Computed values

SevenNet-l3i5 (machine-learned potential) gives Cu2Ag6In (Immm) (remark: without LO-TO splitting) a highest optical phonon frequency at Γ of 153 cm^-1.
SevenNet-l3i5 (machine-learned potential) gives NbMo2Mn6Si3 (C2/m) (remark: without LO-TO splitting) a highest optical phonon frequency at Γ of 368 cm^-1.